Simulation summary

With r²SCAN+rVV10 shifted to the HSE06 gap, we obtain for Rb4Hf3S14 [C2/c] a refractive index at 589 nm (at 4° from c) of 2.30, a refractive index at 589 nm (along b) of 2.32 and a refractive index at 589 nm (nearly perpendicular to the bc plane) of 2.53.

With DFT-r2SCAN, we obtain for Ag6TcF12 [R-3] a volume of 15.0 Å³/atom.